DFT results

When a neutral Al-on-Nb antisite in Ti2NbAl9 (I4/mmm) (48-atom cell, from the pure elements) is calculated with r²SCAN, the formation energy is 2.6 eV.